Simulation summary

Cd3Hg2S2Te3 (R3m, #160), (11-20) surface plane, 4.4 Å thick film | r²SCAN | surface formation energy 0.2 J m⁻²
LaAg8Te6 (R-3, #148), Au atom occupying an Ag lattice site (7-fold site), 1/16 substitution | r²SCAN+rVV10 | average DOS within approximately ±0.4 eV of the Fermi level 0.369 states/eV per atom
Y4Pt4GaSn (P4/m, #83) | r²SCAN | E_f -1.2 eV atom⁻¹
V5Cr (P63/mmc, #194) | r²SCAN | unit-cell parameter a 4.953 Å | lattice parameter c 7.512 Å | mass density 6.382 g/cm³ | mean NN distance 2.494 Å | minimum atomic pair distance r_min 2.375 Å